DFT results

## gaseous InCl3(thf)⁺, doublet, cation of: trichloro(tetrahydrofuran)indium
ωB97X-D3(BJ) results
largest Cl-In-O angle: 108 degrees